The etch step (*NH)2(*O)Si(OH) + HF(g) → (*NH)(*O)SiF(OH) + *NH2 (HF breaking the Si-N back bond) on amorphous Si2N2O surface with 1.7 NH2/nm², 3.4 OH/nm² and 3.4 NH/nm² (at the Si that starts bonded to O at 1.62, O at 1.66, N at 1.70 and N at 1.73 Å, whose 1.73 Å bond breaks, 1.18 nm² cell) was studied in r²SCAN+rVV10 (remark: one patch of a glass that a learned potential made; one site of one small amorphous model; the surface is metastable, as it has a lower form), where its Si-F distance at the transition state (a bond that the reaction forms) equals 2.25 Å, its N-H distance at the transition state (a bond that the reaction forms) equals 1.06 Å, its F-H distance at the transition state (a bond that the reaction breaks) equals 1.57 Å, its Si-N distance at the transition state (a bond that the reaction breaks) equals 1.85 Å and its lower bound on the transition state's imaginary frequency equals 209 cm-1. Within r²SCAN+rVV10, the etch step (*O)3SiH + HF(g) + NH3(g) → (*O)2SiHF + *OH + NH3(g) (HF breaking the Si-O back bond, with NH3 as the proton's relay) on α-cristobalite SiO2(101) with 4.9 Si-H per nm² (1.63 nm² cell) (remark: the saddle covers only a later part of the step) is found to have a Si-F distance at the transition state (a bond that the reaction forms) of 1.63 Å, a N-H distance at the transition state (a bond that the reaction forms) of 1.02 Å, a O-H distance at the transition state (a bond that the reaction forms) of 1.19 Å, a F-H distance at the transition state (a bond that the reaction breaks) of 2.30 Å, a N-H distance at the transition state (a bond that the reaction breaks) of 1.31 Å and a Si-O distance at the transition state (a bond that the reaction breaks) of 1.96 Å. Within r²SCAN+rVV10, the etch step (*Si)SiF3 + HF(g) + H2O(g) → *SiH + H2O(g) + SiF4(g) (HF breaking the last Si-Si back bond, with H2O as the proton's relay) on (111) surface of silicon with every outermost atom terminated by a single hydrogen atom (1.15 nm² cell) is found to have a Si-F distance at the transition state (a bond that the reaction forms) of 1.63 Å, a O-H distance at the transition state (a bond that the reaction forms) of 0.99 Å, a Si-H distance at the transition state (a bond that the reaction forms) of 2.18 Å, a F-H distance at the transition state (a bond that the reaction breaks) of 1.84 Å, a O-H distance at the transition state (a bond that the reaction breaks) of 1.07 Å and a Si-Si distance at the transition state (a bond that the reaction breaks) of 2.76 Å.